DFT results

| Crystal | Space group | Case | Functional | Volume [Å³/atom] |
|---|---|---|---|---|
| Mg3Zn5O8 | Cm | -0.75% biaxial strain parallel to (100) | DFT (PBEsol) | 11.8 |